- hydroxylated monoclinic HfO2(-111), with 2.3 terminal OH and 2.3 bridging OH per nm², O atom (bonded to C, and to Hf of the surface; O-C 1.18 Å, O-surface Hf 2.43 Å) of intact adsorbed CoCp(CO)2, coverage 0.76 per nm²: r2SCAN ΔSCF on r2SCAN+rVV10 geometries (remark: its lab check passed, but had no case like this; a bond of the surface opens; less sure, as electrons probably drifted into a level that the hole pulls down) O 1s BE (vs. E_vac of the adsorbate-free surface, one-point calibration to experiment) 538.11 eV, O 1s binding energy shift relative to the substrate peak 2.90 eV, ΔBE_final(O 1s) vs. substrate peak 0.56 eV
- adsorbate-free Cu(100), O atom (bonded to 4 Cu of the surface) of reacted O3 (split into O (on Cu) and O2 (on Cu)), adsorbed at an areal density of 0.99/nm²: PBEsol ΔSCF on r2SCAN+rVV10 geometries (remark: other products may be lower) O 1s XPS peak position on a Fermi-referenced binding-energy scale calibrated with one measured line 529.35 eV
- 4H-SiC(0001) with a full monolayer of hydrogen atop the surface silicon atoms, O atom (in H2O, which has no bond to the surface; bonded to 2 H; accepting an H bond from O) of reacted H2O2 (split into OH (with H from the slab, on Si) and H2O (with no bond to the surface)), adsorbed at an areal density of 1.02/nm²: PBEsol ΔSCF on r2SCAN+rVV10 geometries (remark: other products may be lower) O 1s BE (vs. E_vac of the adsorbate-free surface, one-point calibration to experiment) 539.20 eV
- (0001)-oriented hexagonal La2O3 with a hydroxylated surface carrying 10.0 OH sites per nm², surface O atom (bonded to 5 La; 3.2 Å below the surface's top heavy atom; one of 4 alike): HSE06 ΔSCF on r2SCAN+rVV10 geometries (remark: its lab check passed, but had no case like this; one of several forms of this termination; the surface is metastable, as it has a lower form; a little less sure, as it converged slowly) binding energy E_b of the oxygen 1s level with respect to the vacuum level on a scale anchored to one measured peak 531.81 eV
- hydroxylated anatase TiO2(001) surface (4.7 terminal OH/nm²), surface O atom (bonded to H and Ti, and to Ti of the adsorbate; donating an H bond to O; 0.2 Å below the adsorbate-free surface's top heavy atom) beside the adsorbed product of the step O-Ti(NMe2)3* + H2O → O-Ti(NMe2)2(OH)* + HNMe2 (earlier: Ti(NMe2)4 binds at O-H and loses NMe2 as HNMe2), adsorbed at an areal density of 0.78/nm²: HSE06 ΔSCF on r2SCAN+rVV10 geometries (remark: its lab check passed, but had no case like this; the real surface's full reconstruction is left out; the product may have lower forms) O 1s BE (vs. E_vac of the adsorbate-free surface, one-point calibration to experiment) 536.90 eV, O 1s binding energy shift relative to the substrate peak 1.15 eV
- gaseous hexafluoroacetylacetone (enol) (Hhfac), O atom (bonded to C; accepting an H bond from O), isolated molecule: r2SCAN ΔSCF on r2SCAN+rVV10 geometries binding energy E_b of the oxygen 1s level with respect to the vacuum level on a scale anchored to one measured peak 538.90 eV, ΔBE(O 1s) vs. gas-phase H2O (reference O bonded to 2 H) -0.99 eV, initial-state contribution to the oxygen 1s chemical shift from oxygen with 2 bonded hydrogen neighbours in H2O vapour 1.29 eV, O 1s BE shift due to final-state effects, referenced to O with 2 bonded H neighbors in H2O vapor -2.28 eV
- TiN(001)/a-HfO2/TiN(001) stack, added O atom (bonded to 4 Ti at 1.89 to 1.90 Å; 3.2 Å into the electrode from the electrode's outer plane) at interstitial O (3.2 Å into the electrode from the electrode's outer plane) in a stack: PBEsol ΔSCF on r2SCAN geometries (remark: atoms' shifts narrowly missed their lab check; one small model of the interface; the stack has a lower, rebuilt form) Fermi-level-referenced O 1s binding energy (calibrated with one measured line) 530.73 eV
- Ge(110)–GeO2 interface, mean line of the regular O atoms inside the amorphous GeO2 in a stack: r2SCAN ΔSCF on HSE06 geometries (remark: one small model of the interface) O 1s binding energy relative to the Ge valence band maximum, calibrated to one experimental peak 531.46 eV
- hydroxylated α-Al2O3(0001) (15.3 bridging OH/nm²), surface O atom (bonded to H and Al, and to Sn of the adsorbate; donating 2 H bonds to O; 0.4 Å above the adsorbate-free surface's top heavy atom) beside intact adsorbed SnBr4, adsorbed at an areal density of 0.73/nm²: PBEsol ΔSCF on r2SCAN+rVV10 geometries (remark: its lab check passed, but had no case like this; a bond of the surface opens) O 1s BE (vs. E_vac of the adsorbate-free surface, one-point calibration to experiment) 536.35 eV, O 1s binding energy shift relative to the substrate peak 2.01 eV
- (110)-oriented GaAs whose outermost Ga atoms each carry one OH and whose outermost As atoms each carry one H, surface O atom (bonded to Ga, and to Si of the adsorbate; 0.1 Å below the adsorbate-free surface's top heavy atom) beside the adsorbed product of the step O-H* + SiMe3(NMe2) → O-SiMe3* + HNMe2, adsorbed at an areal density of 0.74/nm²: r2SCAN ΔSCF on r2SCAN+rVV10 geometries (remark: its lab check passed, but had no case like this; the surface is metastable, as it has a lower form; the product may have lower forms) O 1s BE (vs. E_vac of the adsorbate-free surface, one-point calibration to experiment) 534.96 eV
- bare (100) face of TiN, O atom (bonded to C, and to Ti of the surface) of intact adsorbed acetic acid, adsorbed at an areal density of 0.86/nm²: RPBE ΔSCF on r2SCAN+rVV10 geometries (remark: its lab check passed, but had no case like this) O 1s XPS peak position on a Fermi-referenced binding-energy scale calibrated with one measured line 532.52 eV
- bare, unpassivated amorphous InGaZnO4, surface O atom (bonded to Ga and In, and to Al of the adsorbate; 0.1 Å below the adsorbate-free surface's top heavy atom) beside intact adsorbed AlMe3, adsorbed at an areal density of 0.86/nm²: HSE06 ΔSCF on r2SCAN+rVV10 geometries (remark: its lab check passed, but had no case like this; one small patch, and a learned potential made the glass; at best metastable, as a reacted form is lower) O 1s BE (vs. E_vac of the adsorbate-free surface, one-point calibration to experiment) 536.55 eV, O 1s binding energy shift relative to the substrate peak 0.50 eV
- adsorbate-free Ru(0001), O atom (in C5H7CuO2; bonded to C, and to Ru of the surface) of the adsorbed product of the step Cu(acac)2 → Cu(acac)* + acac*, adsorbed at an areal density of 0.99/nm²: RPBE ΔSCF on r2SCAN+rVV10 geometries (remark: its lab check passed, but had no case like this; the product may have lower forms) O 1s XPS peak position on a Fermi-referenced binding-energy scale calibrated with one measured line 530.73 eV
- a-SiO2 (4.1 OH/nm²), O atom (in C2H6HfO2; bonded to C and Hf; accepting an H bond from O; one of 2 alike) of the adsorbed product of the step O-H* + O-Hf(OMe)3* → (O)2Hf(OMe)2* + MeOH (earlier: Hf(OMe)4 monomer binds at O-H and loses OMe as MeOH), adsorbed at an areal density of 0.69/nm²: r2SCAN ΔSCF on r2SCAN+rVV10 geometries (remark: its lab check passed, but had no case like this; one small patch, and a learned potential made the glass; the surface is metastable, as it has a lower form; the product may have lower forms) O 1s BE (vs. E_vac of the adsorbate-free surface, one-point calibration to experiment) 537.47 eV, O 1s binding energy shift relative to the substrate peak -0.73 eV, O 1s BE shift from the substrate line (initial-state part only) -0.44 eV, ΔBE_final(O 1s) vs. substrate peak -0.29 eV
- gaseous tetraethoxotitanium (Ti(OEt)4), O atom (bonded to C and Ti; one of 4 alike), isolated-molecule calculation: r2SCAN ΔSCF on r2SCAN+rVV10 geometries binding energy E_b of the oxygen 1s level with respect to the vacuum level on a scale anchored to one measured peak 536.58 eV, ΔBE(O 1s) vs. gas-phase H2O (reference O bonded to 2 H) -3.31 eV, initial-state contribution to the oxygen 1s chemical shift from oxygen with 2 bonded hydrogen neighbours in H2O vapour -0.58 eV, O 1s BE shift due to final-state effects, referenced to O with 2 bonded H neighbors in H2O vapor -2.73 eV
- fluorinated bixbyite-type Y2O3(111) with 3.1 F atoms/nm² in bridge sites, surface O atom (bonded to 3 Y; 0.5 Å below the surface's top heavy atom; one of 9 alike): PBEsol ΔSCF on r2SCAN+rVV10 geometries (remark: its lab check passed, but had no case like this) binding energy E_b of the oxygen 1s level with respect to the vacuum level on a scale anchored to one measured peak 533.75 eV, O 1s binding energy shift relative to the substrate peak -0.47 eV
- bare Ir(111), O atom (bonded to C, and to Ir of the surface) of intact adsorbed CF3COOH, coverage 0.98 per nm²: PBEsol ΔSCF on r2SCAN+rVV10 geometries (remark: its lab check passed, but had no case like this) O 1s XPS peak position on a Fermi-referenced binding-energy scale calibrated with one measured line 530.47 eV
- bare (-111) surface of monoclinic ZrO2, surface O atom (bonded to 3 Zr, and to Hf of the adsorbate; 0.3 Å below the adsorbate-free surface's top heavy atom) beside the adsorbed product of the step HfCl3* → HfCl2* + Cl* (earlier: HfCl4 dissociates at its bond to Cl), adsorbed at an areal density of 0.75/nm²: r2SCAN ΔSCF on r2SCAN+rVV10 geometries (remark: its lab check passed, but had no case like this; the product may have lower forms) O 1s BE (vs. E_vac of the adsorbate-free surface, one-point calibration to experiment) 535.58 eV, O 1s binding energy shift relative to the substrate peak 0.43 eV, O 1s BE shift from the substrate line (initial-state part only) 0.29 eV, ΔBE_final(O 1s) vs. substrate peak 0.14 eV
- bare (110) face of IrO2, surface O atom (bonded to 3 Ir; 1.1 Å below the surface's top heavy atom; one of 12 alike): PBEsol ΔSCF on r2SCAN+rVV10 geometries (remark: its lab check passed, but had no case like this; the thin slab distorts) O 1s XPS peak position on a Fermi-referenced binding-energy scale calibrated with one measured line 530.54 eV, O 1s binding energy shift relative to the substrate peak -0.06 eV
- Si(100)-(2×1) with one OH and one H coadsorbed on each dimer in a non-alternating arrangement along the row, surface O atom (bonded to H and Si, and to Ta of the adsorbate; 0.1 Å above the adsorbate-free surface's top heavy atom) beside intact adsorbed Ta(NMe2)5, adsorbed at an areal density of 0.85/nm²: HSE06 ΔSCF on r2SCAN+rVV10 geometries (remark: its lab check passed, but had no case like this) O 1s BE (vs. E_vac of the adsorbate-free surface, one-point calibration to experiment) 536.56 eV
- amorphous Ta2O5 layer between (001)-oriented TiN electrodes with an additional 5.2 oxygen atoms per square nanometre, O atom (bonded to 3 Ta at 1.98 to 2.18 Å; 4.8 Å into the amorphous Ta2O5 from the electrode's outer plane) in a stack: PBEsol ΔSCF on r2SCAN geometries (remark: atoms' shifts narrowly missed their lab check; one small model of the interface; the oxide's binding energies are probably too high) Fermi-level-referenced O 1s binding energy (calibrated with one measured line) 530.65 eV
- adsorbate-free Mo(110), O atom (bonded to C; one of 3 alike) of intact adsorbed Mo(CO)6, adsorbed at an areal density of 0.89/nm²: RPBE ΔSCF on r2SCAN+rVV10 geometries (remark: its lab check passed, but had no case like this; partly dissociated, with a bond stretched by over 18%; a charge-transfer final state, so the main line may lie higher) O 1s XPS peak position on a Fermi-referenced binding-energy scale calibrated with one measured line 532.57 eV
- clean (001)-oriented C54 TiSi2 surface, O atom (bonded to C, and to Ti of the surface; one of 2 alike) of intact adsorbed W(CO)6, adsorbed at an areal density of 0.64/nm²: r2SCAN ΔSCF on r2SCAN+rVV10 geometries (remark: its lab check passed, but had no case like this; the thin slab distorts; the surface is metastable, as it has a lower form; at best metastable, as a reacted form is lower) O 1s XPS peak position on a Fermi-referenced binding-energy scale calibrated with one measured line 530.25 eV
- bare Rh(111), O atom (in C2CoNO3; bonded to C; one of 2 alike) of reacted Co(CO)3(NO) (split into C2CoNO3 (on Rh) and CO (on Rh)), coverage 1.01 per nm²: r2SCAN ΔSCF on r2SCAN+rVV10 geometries (remark: its lab check passed, but had no case like this; other products may be lower) O 1s XPS peak position on a Fermi-referenced binding-energy scale calibrated with one measured line 531.12 eV
- bare NiSi(010), in the setting Pnma, whose b is the shortest axis, O atom (bonded to C, and to Si of the surface) of intact adsorbed CF3COOH, coverage 0.89 per nm²: PBEsol ΔSCF on r2SCAN+rVV10 geometries (remark: its lab check passed, but had no case like this; the thin slab distorts; the surface is metastable, as it has a lower form; at best metastable, as a reacted form is lower) O 1s XPS peak position on a Fermi-referenced binding-energy scale calibrated with one measured line 532.00 eV
- Ge(001)–HfO2 interface, mean line of the regular O atoms inside the amorphous HfO2 in a stack: r2SCAN ΔSCF on HSE06 geometries (remark: one small model of the interface) O 1s binding energy relative to the Ge valence band maximum, calibrated to one experimental peak 529.55 eV
- gaseous triisopropoxyborane (B(OiPr)3), O atom (bonded to B and C; one of 3 alike), isolated-molecule calculation: PBEsol ΔSCF on r2SCAN+rVV10 geometries binding energy E_b of the oxygen 1s level with respect to the vacuum level on a scale anchored to one measured peak 537.75 eV, ΔBE(O 1s) vs. gas-phase H2O (reference O bonded to 2 H) -2.15 eV
- amorphous Al2O3 between Ru(0001) electrodes, O atom (bonded to 1 Al at 1.75 Å and 3 Ru at 2.07 to 2.23 Å; 1.5 Å outside the electrode's outer plane) in a stack: r2SCAN ΔSCF (remark: atoms' shifts narrowly missed their lab check; one small model of the interface; the stack has a lower, rebuilt form; the oxide's binding energies are probably too high) Fermi-level-referenced O 1s binding energy (calibrated with one measured line) 530.49 eV
- Mo(110)/amorphous SiO2/Mo(110) with an excess of 1.8 O atoms nm⁻², O atom (bonded to 1 Si at 1.65 Å and 3 Mo at 2.17 to 2.44 Å; 1.5 Å into the amorphous SiO2 from the electrode's outer plane) in a stack: PBEsol ΔSCF on r2SCAN geometries (remark: atoms' shifts narrowly missed their lab check; one small model of the interface; the stack has a lower, rebuilt form; the oxide's binding energies are probably too high) Fermi-level-referenced O 1s binding energy (calibrated with one measured line) 531.81 eV